[DFT-r2SCAN] TbNiZn11 [C2/m, monoclinic]: mean atomic volume = 14.7 Å³/atom
[Boltzmann equation in r2SCAN] SrCuScTe3 [Pnma, orthorhombic], temperature: 300: directionally averaged lattice thermal conductivity κL at room temperature from the r2SCAN phonon BTE = 1.35 W/(m·K), lattice thermal conductivity along the least conductive direction at room temperature (r2SCAN) = 0.85 W/(m·K), highest-to-lowest directional ratio of lattice thermal conductivity κl at room temperature obtained by solving the BTE with r2SCAN force constants = 2.59, mean ratio of phonon line width to phonon frequency at room temperature (DFT-BTE, r2SCAN) = 3.28 %, fraction of the phonon thermal conductivity carried by interband tunneling at room temperature (r2SCAN BTE) = 13.81 %